Relaxed structures from a DFT study of an In vacancy near the interface of pseudomorphic In0.5Ga0.5As on InP(001)

They can include metastable forms and reference structures, such as a clean host or a free molecule. Learned potentials proposed many of the starting structures, and made any amorphous part.

A periodic cell (As56Ga24In71P40, charge +2, net moment 1 μB), relaxed in HSE06:
191
Lattice="11.8138 0 0 0 11.8138 0 0 0 35.5036" pbc="T T T"
As 4.36 1.57 0.754
As 10.27 1.564 0.757
As 1.518 4.343 0.753
As 7.423 4.343 0.756
As 4.362 7.474 0.756
As 10.267 7.475 0.754
As 7.424 10.248 0.754
As 1.513 10.253 0.757
In 5.889 0 2.183
In 11.794 -0.001 2.199
Ga 2.938 2.959 2.224
Ga 8.844 2.952 2.221
In 5.89 5.907 2.192
In 11.797 5.907 2.184
Ga 2.935 8.864 2.221
Ga 8.841 8.86 2.224
As 1.579 1.468 3.685
As 7.484 1.459 3.678
As 10.198 4.449 3.677
As 4.291 4.452 3.689
As 1.577 7.369 3.678
As 7.485 7.368 3.687
As 4.289 10.36 3.678
As 10.19 10.352 3.691
Ga 2.937 0.009 5.148
In 5.89 2.952 5.122
In 11.792 2.963 5.126
Ga 8.842 5.902 5.15
In 11.787 8.85 5.125
In 5.88 8.864 5.12
Ga 2.93 5.917 5.154
Ga 8.825 11.811 5.157
As 4.308 1.484 6.627
As 10.198 1.484 6.611
As 1.558 4.444 6.626
As 7.473 4.424 6.62
As 4.295 7.4 6.625
As 10.207 7.371 6.627
As 1.559 10.342 6.601
As 7.445 10.339 6.633
In 5.866 0.001 8.119
Ga 8.836 2.948 8.07
Ga 2.94 2.973 8.055
In 5.886 5.911 8.067
In 11.786 5.902 8.113
Ga 8.818 8.845 8.051
Ga 2.921 8.886 8.06
In 11.781 11.812 8.056
As 1.562 1.489 9.521
As 10.185 10.323 9.518
As 7.49 1.477 9.585
As 4.294 4.441 9.555
As 10.201 4.388 9.585
As 1.556 7.44 9.56
As 7.466 7.382 9.556
As 4.238 10.351 9.602
Ga 2.846 0.036 11.03
In 11.805 2.898 11.031
In 5.884 2.963 11.015
Ga 8.824 5.884 10.996
Ga 2.945 5.969 10.967
In 5.861 8.857 11.003
In 11.736 8.876 11.022
Ga 8.836 11.752 10.999
As 1.526 4.512 12.431
As 10.273 1.334 12.545
As 4.274 1.455 12.518
As 7.487 4.415 12.497
As 10.197 7.347 12.469
As 4.268 7.416 12.505
As 7.435 10.348 12.48
As 1.391 10.447 12.584
Ga 3.178 3.279 13.683
Ga 8.892 2.942 13.942
Ga 8.846 8.864 13.858
In 5.921 0.035 14.006
In 11.775 5.927 13.999
In 5.928 5.959 13.96
Ga 2.861 8.893 13.957
As 11.805 0.118 14.1
As 10.273 10.368 15.279
As 7.538 1.503 15.424
As 10.257 4.358 15.43
As 1.588 7.395 15.431
As 7.548 7.427 15.416
As 4.305 10.315 15.407
As 4.343 4.441 15.455
Ga 8.918 0.015 16.847
In 0.145 2.809 16.753
In 5.955 2.945 16.912
Ga 2.948 5.92 16.895
Ga 8.886 5.888 16.861
In 5.935 8.842 16.927
In 0.004 8.879 16.87
Ga 3.208 11.523 17.197
As 10.352 1.385 18.297
As 1.548 4.46 18.289
As 7.461 4.525 18.346
As 10.288 7.311 18.312
As 7.49 10.429 18.31
As 4.407 1.421 18.384
As 4.387 7.289 18.352
As 1.497 10.378 18.417
In 8.906 2.95 19.885
In 0.012 5.885 19.907
In 8.873 8.855 19.916
In 11.8 0.025 20.005
In 2.939 2.972 19.953
In 5.923 5.901 19.971
In 2.978 8.809 19.971
In 5.974 11.8 19.974
P 1.483 1.495 21.423
P 7.425 1.503 21.393
P 4.454 4.405 21.409
P 10.364 4.411 21.38
P 1.468 7.359 21.402
P 7.392 7.403 21.399
P 4.463 10.316 21.391
P 10.349 10.304 21.408
In 5.931 2.943 22.907
In 0.005 2.961 22.916
In 2.965 5.891 22.89
In 8.876 5.9 22.867
In 0.011 8.842 22.909
In 5.922 8.855 22.914
In 2.976 11.804 22.882
In 8.876 11.806 22.887
P 7.403 4.434 24.347
P 1.493 10.333 24.344
P 4.443 1.466 24.35
P 10.342 1.47 24.354
P 1.488 4.43 24.363
P 4.434 7.374 24.351
P 10.339 7.368 24.352
P 7.397 10.341 24.356
In 2.964 2.944 25.841
In 8.866 2.95 25.841
In 0.005 5.903 25.845
In 5.916 5.901 25.836
In 2.96 8.854 25.841
In 8.868 8.853 25.839
In 0.011 11.807 25.834
In 5.914 11.808 25.844
P 1.481 1.47 27.3
P 7.386 1.475 27.303
P 4.437 4.428 27.299
P 10.341 4.427 27.304
P 1.479 7.382 27.303
P 7.386 7.38 27.301
P 4.434 10.334 27.302
P 10.344 10.335 27.298
In 0.002 2.948 28.781
In 5.908 2.95 28.784
In 2.955 5.903 28.783
In 8.861 5.903 28.785
In 0.001 8.858 28.783
In 5.908 8.856 28.782
In 2.955 11.809 28.786
In 8.863 11.81 28.783
P 10.33 1.482 30.25
P 1.48 4.421 30.249
P 7.386 10.329 30.249
P 4.423 1.483 30.251
P 7.386 4.422 30.251
P 4.423 7.389 30.25
P 10.33 7.39 30.25
P 1.479 10.329 30.251
In 2.949 2.951 31.745
In 8.856 2.951 31.745
In 5.902 5.905 31.708
In 11.809 5.904 31.708
In 2.949 8.858 31.745
In 8.855 8.858 31.744
In 5.902 11.811 31.709
In 11.809 11.811 31.708
P 1.463 1.456 33.2
P 7.37 1.455 33.201
P 4.428 4.452 33.2
P 10.335 4.451 33.202
P 1.462 7.363 33.201
P 7.37 7.362 33.2
P 4.427 10.359 33.202
P 10.334 10.358 33.2
In 5.896 2.953 34.649
In 5.896 8.858 34.649
In 11.802 8.86 34.649
In 2.941 0 34.699
In 11.804 2.951 34.65
In 2.944 5.907 34.697
In 8.849 5.905 34.697
In 8.851 11.812 34.697

A periodic cell (As56Ga24In71P40, charge +1), relaxed in HSE06:
191
Lattice="11.8138 0 0 0 11.8138 0 0 0 35.5036" pbc="T T T"
As 4.396 1.565 0.76
As 10.308 1.561 0.763
As 1.553 4.34 0.762
As 7.458 4.341 0.762
As 4.397 7.47 0.762
As 10.303 7.47 0.76
As 7.46 10.245 0.764
As 1.55 10.251 0.763
In 0.032 0.006 2.215
In 5.936 0.006 2.2
Ga 2.985 2.958 2.24
Ga 8.891 2.955 2.234
In 0.029 5.912 2.202
In 5.936 5.912 2.208
Ga 2.982 8.867 2.234
Ga 8.891 8.86 2.241
As 1.64 1.464 3.707
As 7.541 1.459 3.693
As 4.347 4.448 3.703
As 10.253 4.447 3.693
As 1.633 7.37 3.692
As 7.54 7.365 3.704
As 10.256 10.348 3.705
As 4.346 10.357 3.693
In 5.948 8.871 5.148
Ga 3.009 0.007 5.182
In 0.045 2.968 5.15
In 5.958 2.959 5.15
Ga 2.995 5.921 5.173
Ga 8.906 5.903 5.18
In 0.051 8.859 5.16
Ga 8.897 11.812 5.173
As 10.279 1.476 6.628
As 1.629 4.451 6.643
As 4.371 7.395 6.643
As 10.278 7.379 6.648
As 1.652 10.333 6.646
As 7.532 10.338 6.649
As 4.398 1.474 6.653
As 7.548 4.42 6.654
Ga 8.926 2.936 8.106
Ga 3.023 2.976 8.068
In 0.054 5.921 8.142
In 5.967 5.922 8.105
Ga 3.033 8.879 8.121
Ga 8.905 8.855 8.095
In 0.049 11.807 8.092
In 5.977 0.002 8.159
As 1.661 1.489 9.524
As 7.615 1.454 9.64
As 4.381 4.436 9.567
As 10.277 4.404 9.598
As 1.641 7.44 9.603
As 7.553 7.393 9.594
As 10.275 10.328 9.569
As 4.406 10.322 9.653
Ga 3.02 0.063 11.008
In 0.109 2.945 11.022
In 5.986 2.961 11.024
Ga 3.031 5.947 11.004
Ga 8.913 5.901 11.04
In 0.015 8.883 11.084
Ga 8.966 11.749 11.119
In 6.061 8.886 11.151
As 4.421 1.457 12.491
As 7.568 4.412 12.519
As 1.668 4.457 12.453
As 4.355 7.418 12.51
As 10.282 7.351 12.527
As 1.562 10.496 12.539
As 10.449 1.394 12.594
As 7.721 10.288 12.703
Ga 3.012 2.959 13.858
Ga 8.973 2.95 13.985
In 0.077 5.879 13.952
In 5.931 5.895 13.976
Ga 2.925 8.873 13.957
In 5.952 11.743 13.985
As 0.045 11.74 14.083
Ga 9.183 8.798 14.25
As 1.563 1.479 15.266
As 7.481 1.535 15.404
As 4.263 4.432 15.405
As 10.225 4.466 15.438
As 7.505 7.388 15.448
As 1.512 7.484 15.426
As 4.287 10.319 15.42
In 11.276 8.987 16.346
In 11.789 2.946 16.842
Ga 2.885 5.952 16.844
Ga 2.821 11.745 16.831
In 5.815 2.967 16.922
Ga 8.797 5.901 16.927
In 5.864 8.835 16.885
Ga 8.541 0.332 17.205
As 1.237 10.319 18.082
As 4.261 1.353 18.287
As 1.503 4.505 18.298
As 4.314 7.301 18.331
As 10.254 7.365 18.252
As 10.288 1.449 18.398
As 7.372 4.498 18.36
As 7.373 10.399 18.374
In 2.772 8.881 19.759
In 2.905 2.947 19.891
In 11.763 5.938 19.867
In 8.857 8.834 19.913
In 11.807 11.739 19.91
In 5.788 0.003 19.951
In 8.796 2.994 19.96
In 5.843 5.915 19.952
P 1.41 7.407 21.35
P 4.297 10.288 21.322
P 1.415 1.478 21.357
P 7.308 1.481 21.379
P 4.382 4.403 21.384
P 10.312 4.456 21.377
P 7.325 7.411 21.381
P 10.302 10.32 21.394
In 2.898 5.917 22.832
In 5.819 8.87 22.847
In 2.897 11.812 22.843
In 5.857 2.954 22.892
In 11.767 2.955 22.862
In 8.813 5.924 22.859
In 11.773 8.853 22.884
In 8.806 11.811 22.852
P 4.378 1.461 24.329
P 10.288 1.474 24.322
P 1.438 4.434 24.319
P 7.349 4.436 24.332
P 4.376 7.377 24.323
P 10.293 7.38 24.342
P 1.439 10.339 24.335
P 7.321 10.335 24.313
In 5.869 0 25.815
In 11.775 0.005 25.811
In 2.915 2.957 25.809
In 8.827 2.957 25.816
In 5.868 5.913 25.81
In 11.78 5.904 25.816
In 2.918 8.863 25.818
In 8.811 8.867 25.808
P 1.445 1.476 27.282
P 7.353 1.474 27.282
P 4.402 4.429 27.28
P 10.311 4.428 27.288
P 1.447 7.379 27.285
P 7.351 7.382 27.284
P 4.403 10.334 27.288
P 10.302 10.338 27.279
In 2.931 0.004 28.767
In 8.838 0.004 28.769
In 5.885 2.957 28.764
In 11.794 2.956 28.769
In 2.933 5.909 28.768
In 8.839 5.911 28.767
In 5.886 8.863 28.77
In 11.788 8.864 28.761
P 4.412 1.482 30.239
P 10.318 1.482 30.241
P 1.469 4.422 30.242
P 7.375 4.421 30.24
P 4.412 7.388 30.242
P 10.318 7.39 30.239
P 1.466 10.328 30.237
P 7.375 10.329 30.242
In 5.901 0.004 31.704
In 11.808 0.003 31.702
In 2.949 2.957 31.739
In 8.855 2.957 31.739
In 5.902 5.91 31.702
In 11.808 5.911 31.703
In 2.946 8.864 31.738
In 8.855 8.864 31.739
P 1.473 1.454 33.197
P 7.381 1.454 33.201
P 10.346 4.449 33.199
P 4.439 4.45 33.199
P 1.473 7.362 33.2
P 7.38 7.361 33.199
P 4.438 10.357 33.199
P 10.345 10.357 33.199
In 2.964 0.005 34.701
In 8.873 0.003 34.704
In 0.012 2.957 34.655
In 5.918 2.959 34.655
In 2.965 5.912 34.702
In 8.871 5.911 34.701
In 0.011 8.867 34.656
In 5.919 8.865 34.655

A periodic cell (As56Ga24In71P40, charge +1), relaxed in HSE06:
191
Lattice="11.8138 0 0 0 11.8138 0 0 0 35.5036" pbc="T T T"
As 4.361 1.567 0.755
As 10.27 1.561 0.756
As 1.518 4.341 0.753
As 7.424 4.341 0.757
As 4.362 7.472 0.757
As 10.268 7.471 0.755
As 7.424 10.246 0.754
As 1.513 10.25 0.757
Ga 8.845 2.948 2.226
Ga 2.938 2.955 2.228
In 5.889 5.904 2.196
In 11.797 5.902 2.191
Ga 2.934 8.861 2.225
Ga 8.841 8.855 2.228
In 5.888 11.81 2.189
In 11.793 11.808 2.203
As 1.577 1.464 3.688
As 7.483 1.456 3.682
As 4.29 4.448 3.693
As 10.2 4.442 3.683
As 1.576 7.366 3.682
As 7.484 7.364 3.691
As 10.189 10.347 3.696
As 4.287 10.357 3.683
In 5.889 2.948 5.134
In 11.794 2.955 5.141
In 11.785 8.845 5.136
In 5.878 8.86 5.131
Ga 2.933 0.006 5.16
Ga 2.93 5.914 5.164
Ga 8.841 5.896 5.159
Ga 8.822 11.806 5.166
As 4.304 1.481 6.633
As 10.197 1.475 6.62
As 1.56 4.44 6.634
As 7.472 4.421 6.628
As 4.294 7.395 6.634
As 10.206 7.364 6.634
As 1.555 10.337 6.612
As 7.441 10.335 6.641
Ga 8.836 2.942 8.084
Ga 2.945 2.975 8.075
In 5.887 5.908 8.086
In 11.785 5.893 8.128
Ga 8.814 8.836 8.064
Ga 2.918 8.88 8.078
In 5.856 11.809 8.132
In 11.773 11.799 8.08
As 1.557 1.49 9.524
As 10.177 10.304 9.535
As 7.482 1.472 9.586
As 4.303 4.44 9.578
As 10.2 4.382 9.596
As 1.556 7.427 9.572
As 7.467 7.378 9.573
As 4.234 10.344 9.614
Ga 2.837 0.04 11.042
In 5.907 2.967 11.045
Ga 8.825 5.877 11.022
Ga 2.95 5.97 10.999
In 11.726 8.846 11.045
In 5.858 8.852 11.029
Ga 8.815 11.74 11.01
In 11.804 2.892 11.052
As 10.249 1.321 12.53
As 4.289 1.448 12.512
As 7.512 4.411 12.537
As 1.53 4.504 12.451
As 10.202 7.314 12.506
As 4.265 7.428 12.537
As 7.425 10.339 12.506
As 1.383 10.431 12.573
Ga 3.216 3.282 13.678
Ga 8.831 8.836 13.883
Ga 8.939 2.941 14
In 5.942 5.969 13.984
Ga 2.886 8.946 14.006
As 11.775 0.083 14.06
In 11.771 5.882 14.062
In 5.88 11.812 14.051
As 10.263 10.351 15.28
As 7.521 1.502 15.425
As 1.585 7.412 15.434
As 10.436 4.18 15.526
As 4.349 4.446 15.462
As 7.549 7.42 15.462
As 4.155 10.467 15.496
In 0.542 2.436 16.748
Ga 8.929 0.039 16.848
Ga 2.713 0.265 16.927
In 5.935 2.93 16.946
Ga 8.967 5.814 16.85
Ga 2.924 5.917 16.901
In 0.028 8.916 16.905
In 5.858 8.922 16.902
As 10.39 1.408 18.273
As 1.526 4.438 18.272
As 7.475 4.524 18.333
As 4.385 7.299 18.331
As 10.299 7.31 18.3
As 7.487 10.435 18.291
As 4.371 1.407 18.371
As 1.536 10.452 18.377
In 2.98 3.006 19.928
In 8.93 2.95 19.858
In 0.025 5.881 19.888
In 5.932 5.916 19.944
In 2.977 8.859 19.914
In 8.866 8.852 19.89
In 5.95 11.811 19.932
In 11.78 11.801 19.977
P 1.483 1.502 21.38
P 7.427 1.504 21.362
P 4.472 4.432 21.412
P 10.371 4.416 21.373
P 1.482 7.381 21.368
P 7.394 7.407 21.392
P 4.465 10.325 21.381
P 10.333 10.293 21.41
In 2.966 0.009 22.845
In 8.882 5.901 22.849
In 5.945 2.947 22.881
In 0.021 2.953 22.885
In 2.968 5.914 22.865
In 0.016 8.839 22.884
In 5.92 8.863 22.895
In 8.868 11.812 22.864
P 4.447 1.472 24.33
P 10.346 1.473 24.337
P 1.494 4.438 24.342
P 7.409 4.436 24.34
P 4.437 7.384 24.346
P 10.345 7.37 24.343
P 1.496 10.339 24.326
P 7.396 10.345 24.349
In 5.911 0 25.825
In 2.969 2.951 25.814
In 8.874 2.951 25.823
In 0.01 5.902 25.826
In 5.918 5.904 25.818
In 2.96 8.864 25.823
In 8.871 8.857 25.821
In 0.013 11.809 25.812
P 1.485 1.474 27.285
P 7.389 1.477 27.292
P 4.439 4.43 27.29
P 10.346 4.428 27.297
P 1.482 7.385 27.292
P 7.389 7.382 27.292
P 4.435 10.339 27.296
P 10.347 10.338 27.288
In 2.955 0 28.772
In 0.007 2.947 28.768
In 5.91 2.951 28.77
In 2.957 5.905 28.769
In 8.864 5.904 28.772
In 0.003 8.858 28.769
In 5.91 8.857 28.769
In 8.864 11.811 28.768
P 4.425 1.484 30.244
P 10.333 1.482 30.242
P 1.483 4.422 30.242
P 7.389 4.422 30.245
P 4.425 7.39 30.243
P 10.332 7.39 30.244
P 1.481 10.33 30.244
P 7.389 10.329 30.242
In 8.858 2.95 31.736
In 2.95 2.951 31.738
In 5.903 5.904 31.7
In 11.811 5.903 31.7
In 2.95 8.858 31.737
In 8.856 8.857 31.736
In 5.903 11.81 31.701
In 11.809 11.81 31.701
P 1.464 1.454 33.196
P 7.372 1.454 33.197
P 10.337 4.449 33.198
P 4.43 4.451 33.198
P 1.464 7.362 33.197
P 7.371 7.361 33.197
P 4.428 10.357 33.199
P 10.335 10.356 33.197
In 11.804 2.948 34.649
In 5.898 2.951 34.648
In 5.896 8.856 34.648
In 11.803 8.857 34.648
In 2.945 5.905 34.695
In 8.85 5.903 34.696
In 2.942 11.812 34.697
In 8.851 11.809 34.696

A periodic cell (As56Ga24In71P40, net moment 1 μB), relaxed in HSE06:
191
Lattice="11.8138 0 0 0 11.8138 0 0 0 35.5036" pbc="T T T"
As 4.396 1.562 0.758
As 10.307 1.558 0.761
As 1.552 4.339 0.76
As 7.457 4.338 0.761
As 4.396 7.468 0.761
As 10.302 7.466 0.757
As 1.549 10.249 0.761
As 7.459 10.243 0.761
In 0.029 0.001 2.217
In 5.934 0.001 2.203
Ga 2.982 2.954 2.24
Ga 8.888 2.95 2.236
In 0.026 5.908 2.204
In 5.934 5.907 2.21
Ga 2.979 8.863 2.236
Ga 8.888 8.854 2.24
As 1.637 1.461 3.704
As 7.539 1.454 3.693
As 4.344 4.442 3.702
As 10.25 4.441 3.693
As 1.628 7.367 3.693
As 7.537 7.361 3.703
As 10.252 10.34 3.701
As 4.343 10.352 3.693
Ga 3.005 0.002 5.185
In 0.042 2.962 5.155
In 5.953 2.952 5.155
Ga 2.99 5.914 5.176
Ga 8.901 5.896 5.184
In 0.042 8.854 5.167
In 5.944 8.864 5.154
Ga 8.894 11.802 5.176
As 10.277 1.463 6.625
As 1.625 4.446 6.644
As 4.365 7.386 6.641
As 1.643 10.332 6.644
As 7.528 10.33 6.65
As 4.392 1.468 6.655
As 7.541 4.414 6.653
As 10.272 7.369 6.651
Ga 8.92 2.921 8.104
Ga 3.018 2.971 8.079
In 5.957 5.912 8.113
Ga 8.896 8.842 8.106
Ga 3.02 8.871 8.12
In 0.049 11.807 8.108
In 0.048 5.911 8.153
In 5.973 11.808 8.166
As 1.657 1.493 9.54
As 7.606 1.453 9.638
As 4.373 4.428 9.576
As 10.275 4.378 9.591
As 1.638 7.432 9.603
As 7.54 7.379 9.599
As 4.389 10.315 9.641
As 10.273 10.318 9.566
Ga 3.02 0.057 11.021
In 5.979 2.954 11.043
Ga 3.019 5.938 11.025
Ga 8.905 5.867 11.035
In 0.105 2.946 11.055
In 0.015 8.878 11.093
In 6.022 8.868 11.149
Ga 8.96 11.741 11.113
As 4.416 1.454 12.509
As 7.566 4.394 12.536
As 1.651 4.474 12.489
As 10.28 7.314 12.494
As 4.334 7.406 12.533
As 1.574 10.483 12.539
As 10.439 1.379 12.597
As 7.673 10.292 12.659
Ga 3.006 2.962 13.88
Ga 8.941 2.9 14.02
In 0.072 5.918 14.011
In 5.913 5.873 13.994
Ga 2.899 8.857 14.005
In 5.979 11.775 14.023
Ga 9.114 8.777 14.147
As 0.046 11.724 14.074
As 1.557 1.466 15.274
As 4.267 4.41 15.438
As 10.227 4.44 15.438
As 7.495 7.381 15.438
As 4.306 10.313 15.424
As 7.602 1.415 15.484
As 1.397 7.601 15.503
In 11.029 9.313 16.39
Ga 2.846 5.998 16.826
Ga 2.837 11.734 16.84
In 5.896 2.909 16.904
In 11.777 2.918 16.876
Ga 8.824 5.912 16.911
In 5.894 8.847 16.917
Ga 8.986 11.712 16.976
As 1.26 10.328 18.112
As 10.268 7.408 18.218
As 4.28 1.362 18.279
As 1.503 4.515 18.287
As 7.389 4.507 18.344
As 4.312 7.305 18.323
As 10.273 1.424 18.402
As 7.406 10.418 18.368
In 11.762 5.964 19.838
In 2.795 8.894 19.767
In 5.822 0.005 19.922
In 2.917 2.96 19.872
In 8.808 2.983 19.929
In 5.847 5.912 19.932
In 8.828 8.822 19.893
In 0.021 11.785 19.905
P 1.417 7.413 21.345
P 4.323 10.304 21.324
P 1.443 1.5 21.373
P 7.319 1.489 21.376
P 4.391 4.408 21.382
P 10.317 4.468 21.357
P 7.323 7.399 21.389
P 10.31 10.321 21.366
In 2.915 0.004 22.837
In 11.774 2.975 22.845
In 2.903 5.923 22.819
In 8.822 5.921 22.848
In 5.829 8.874 22.839
In 8.825 11.808 22.826
In 5.868 2.955 22.881
In 11.771 8.866 22.861
P 4.391 1.468 24.334
P 10.298 1.481 24.309
P 1.446 4.443 24.32
P 7.357 4.438 24.332
P 4.381 7.381 24.321
P 10.3 7.386 24.335
P 1.446 10.344 24.327
P 7.336 10.341 24.308
In 5.881 0.002 25.806
In 11.781 0.011 25.794
In 2.921 2.962 25.801
In 8.836 2.955 25.804
In 5.875 5.917 25.799
In 11.785 5.912 25.806
In 2.921 8.867 25.806
In 8.819 8.871 25.797
P 1.45 1.478 27.279
P 7.362 1.476 27.282
P 4.408 4.433 27.279
P 10.317 4.43 27.283
P 1.452 7.384 27.284
P 7.357 7.386 27.28
P 4.409 10.337 27.283
P 10.31 10.343 27.274
In 2.936 0.006 28.758
In 8.845 0.004 28.762
In 5.891 2.959 28.756
In 11.798 2.958 28.76
In 2.937 5.912 28.761
In 8.843 5.912 28.758
In 5.89 8.865 28.761
In 11.792 8.868 28.753
P 4.416 1.484 30.236
P 10.323 1.483 30.239
P 1.473 4.423 30.239
P 7.379 4.423 30.237
P 4.416 7.39 30.239
P 10.322 7.391 30.236
P 1.47 10.33 30.235
P 7.379 10.33 30.239
In 5.904 0.004 31.698
In 11.811 0.003 31.698
In 2.952 2.957 31.733
In 8.857 2.957 31.734
In 5.904 5.91 31.698
In 11.81 5.912 31.697
In 2.949 8.865 31.733
In 8.857 8.863 31.734
P 1.476 1.454 33.196
P 7.383 1.454 33.198
P 4.44 4.45 33.197
P 10.348 4.449 33.197
P 1.475 7.362 33.197
P 7.382 7.36 33.197
P 4.439 10.356 33.197
P 10.347 10.356 33.196
In 2.964 0.003 34.7
In 8.873 0.001 34.701
In 0.012 2.956 34.654
In 5.919 2.957 34.653
In 2.965 5.91 34.7
In 8.87 5.907 34.699
In 0.011 8.865 34.654
In 5.918 8.863 34.653

A periodic cell (As56Ga24In71P40, charge -1, net moment 2 μB), relaxed in HSE06:
191
Lattice="11.8138 0 0 0 11.8138 0 0 0 35.5036" pbc="T T T"
As 4.378 1.565 0.759
As 10.286 1.562 0.761
As 1.533 4.342 0.759
As 7.439 4.343 0.76
As 4.379 7.471 0.76
As 10.285 7.471 0.759
As 7.44 10.249 0.759
As 1.532 10.252 0.761
In 0.002 0 2.219
In 5.909 0 2.21
Ga 2.956 2.953 2.243
Ga 8.863 2.953 2.241
In 0.002 5.907 2.21
In 5.909 5.907 2.215
Ga 2.955 8.861 2.242
Ga 8.862 8.86 2.243
As 1.6 1.467 3.701
As 7.507 1.46 3.694
As 4.312 4.445 3.699
As 10.219 4.446 3.694
As 1.599 7.368 3.694
As 7.506 7.369 3.699
As 10.218 10.347 3.701
As 4.311 10.354 3.695
Ga 2.955 0 5.186
Ga 8.863 0 5.186
In 5.91 2.95 5.163
In 0.003 2.962 5.168
Ga 2.953 5.908 5.186
Ga 8.866 5.905 5.186
In 0.001 8.851 5.168
In 5.908 8.864 5.163
As 4.324 1.477 6.645
As 10.236 1.475 6.638
As 7.499 4.426 6.641
As 4.319 7.388 6.641
As 1.582 10.338 6.638
As 7.494 10.337 6.644
As 1.582 4.446 6.654
As 10.237 7.368 6.654
In 0.002 0 8.135
In 5.909 0 8.137
Ga 2.95 2.957 8.113
Ga 8.873 2.95 8.115
In 5.909 5.907 8.118
Ga 2.945 8.863 8.115
Ga 8.868 8.856 8.113
In 0.002 5.907 8.177
As 1.597 1.482 9.585
As 7.513 1.486 9.586
As 4.313 4.433 9.574
As 10.239 4.38 9.623
As 1.579 7.433 9.623
As 7.506 7.381 9.574
As 4.306 10.327 9.586
As 10.221 10.332 9.585
Ga 2.961 0.017 11.073
In 0.009 2.881 11.146
In 5.913 2.962 11.054
Ga 2.938 5.904 11.053
Ga 8.88 5.91 11.053
In 5.905 8.851 11.054
In 11.809 8.931 11.145
Ga 8.857 11.796 11.073
As 4.337 1.487 12.508
As 1.602 4.425 12.527
As 7.506 4.439 12.505
As 4.312 7.374 12.505
As 10.216 7.388 12.527
As 7.482 10.326 12.508
As 10.241 1.36 12.61
As 1.578 10.453 12.609
In 5.909 0 13.986
Ga 2.905 2.88 14.017
Ga 8.861 2.928 13.974
In 0.002 5.907 13.988
In 5.909 5.907 14.009
Ga 2.956 8.886 13.973
Ga 8.913 8.935 14.017
As 1.44 1.242 15.12
As 10.378 10.573 15.119
As 7.485 1.504 15.446
As 4.294 4.4 15.421
As 10.237 4.381 15.431
As 1.58 7.433 15.43
As 7.524 7.413 15.421
As 4.333 10.309 15.446
Ga 2.886 0.059 16.745
Ga 8.932 11.754 16.745
In 0.072 2.798 16.762
Ga 2.934 5.905 16.85
Ga 8.884 5.91 16.85
In 11.746 9.016 16.762
In 5.892 2.965 16.928
In 5.926 8.849 16.928
As 4.338 1.373 18.307
As 10.279 1.369 18.288
As 1.511 4.461 18.268
As 7.456 4.532 18.337
As 4.361 7.283 18.337
As 10.306 7.353 18.267
As 1.538 10.445 18.288
As 7.48 10.441 18.307
In 0.002 0 19.895
In 5.909 0 19.888
In 8.883 2.941 19.855
In 2.947 2.954 19.865
In 0.002 5.907 19.852
In 5.909 5.907 19.932
In 2.934 8.873 19.855
In 8.87 8.86 19.864
P 1.467 1.496 21.375
P 7.381 1.495 21.363
P 4.433 4.404 21.38
P 10.351 4.423 21.354
P 1.466 7.391 21.354
P 7.385 7.41 21.38
P 4.436 10.319 21.363
P 10.35 10.317 21.375
In 2.955 0.001 22.821
In 8.862 -0.001 22.821
In 2.95 5.909 22.823
In 8.867 5.904 22.823
In 5.912 2.947 22.86
In 0.001 2.963 22.854
In 0.003 8.851 22.854
In 5.905 8.867 22.86
P 4.428 1.468 24.329
P 10.333 1.475 24.322
P 1.482 4.439 24.329
P 7.392 4.436 24.325
P 4.425 7.378 24.325
P 10.335 7.375 24.329
P 1.484 10.339 24.322
P 7.39 10.346 24.328
In 0.002 0 25.792
In 5.909 0 25.802
In 2.956 2.954 25.798
In 8.863 2.953 25.799
In 0.002 5.907 25.803
In 5.909 5.907 25.796
In 2.955 8.861 25.799
In 8.862 8.86 25.798
P 1.477 1.475 27.28
P 7.384 1.477 27.284
P 4.434 4.431 27.282
P 10.34 4.43 27.285
P 1.478 7.384 27.285
P 7.384 7.383 27.282
P 4.433 10.337 27.284
P 10.341 10.338 27.28
In 2.954 0.001 28.757
In 8.863 0 28.757
In 0.002 2.952 28.757
In 5.909 2.954 28.758
In 2.956 5.907 28.758
In 8.862 5.907 28.758
In 0.001 8.862 28.756
In 5.909 8.86 28.758
P 4.427 1.484 30.238
P 10.334 1.483 30.239
P 1.483 4.423 30.238
P 7.39 4.424 30.239
P 4.427 7.391 30.239
P 10.334 7.391 30.238
P 1.483 10.331 30.239
P 7.391 10.33 30.238
In 0.002 0 31.698
In 5.909 0 31.698
In 2.955 2.954 31.734
In 8.863 2.953 31.734
In 0.002 5.907 31.698
In 5.909 5.907 31.699
In 2.955 8.861 31.734
In 8.862 8.861 31.734
P 1.473 1.456 33.197
P 7.38 1.456 33.197
P 4.438 4.451 33.197
P 10.345 4.451 33.197
P 1.473 7.364 33.197
P 7.38 7.363 33.197
P 4.438 10.358 33.197
P 10.345 10.358 33.197
In 2.955 0 34.703
In 8.863 0 34.703
In 0.002 2.952 34.657
In 5.909 2.954 34.656
In 2.955 5.907 34.703
In 8.862 5.907 34.702
In 0.002 8.862 34.657
In 5.909 8.86 34.656
